crystal	symmetry	case	theory	result	experiment
NaN₅	C2/c, monoclinic	-	r2SCAN+rVV10	modulus of rigidity 6 GPa; Young's modulus of elasticity 17 GPa	-
RaSc₂O₄	Pnma, orthorhombic	-	an independent-particle absorption spectrum (r2SCAN, shifted to HSE06's gap)	real part of the refractive index at 589 nm (provided the direct gap exceeds the photon energy) 2.08; theoretical blueshift of the optical absorption onset from the electronic band gap 0.80 eV; optical anisotropy Δn (589 nm) 0.059; refractive index at a wavelength of 589 nm 2.08	-
ScTiO₂(BO₃)	Cc, monoclinic	-	r²SCAN	K0 177 GPa	-
Rb3Po4O12	Im-3m	-	PBEsol with the coupling to phonons	electronic heat capacity coefficient γel 9.41 mJ/(mol K²)	-
Ta₈MoGa₂Ge	Cccm, orthorhombic	-	r2SCAN, intrinsic part, bands filled at 300 K	σSH (r2SCAN) -548 ħ/e S/cm; collinear spin Hall conductivity from r2SCAN with spins parallel to the spin current 120 ħ/e S/cm	-
huanzalaite (MgWO₄)	-	-	r2SCAN+U	density 6.89 g/cm³; ΔE vs. competing phases -100 meV/atom	density = 6.8 g/cm³ (monoclinic)
Ge₁₇Se₃	Pmma, orthorhombic	temperature: 300	r²SCAN	Γ_4ph/Γ_total of heat-carrying phonons at 300 K (r2SCAN, BTE) 13.4 %; mean free path above which phonons carry half of the heat at 300 K (Boltzmann transport, r²SCAN) 28.5 nm	-
Ta2Nb2C3S2	R-3m	-	r2SCAN+D4	density 8.75 g/cm³; ΔE vs. competing phases 20 meV/atom; total DOS at the Fermi energy 0.14 per eV per atom	-
Y₂Fe₃Co	R3̄m, rhombohedral	-	r²SCAN	maximum magnetic moment on an individual atom 2.68 μ_B; μ_0M_s 0.81 T; absolute value of the spin polarization at EF 16 %; ferromagnetic stabilization energy relative to the lowest competing magnetic order 149 meV per magnetic atom	-
CdTe	P6₄22, hexagonal	-	r2SCAN+rVV10	K0 48 GPa	CdTe (cubic, F-43m): bulk modulus = 42.4 GPa (298 K)
Si₂B	I4₁/amd, tetragonal	-	r²SCAN	density 2.52 g/cm³; ΔE vs. competing phases 189 meV/atom; E_coh 5.01 eV/atom; total DOS at the Fermi energy 0.22 per eV per atom	-
MgTiSb2O8	Cmm2	-	r²SCAN	magnetic moment 0.00 μ_B/atom	-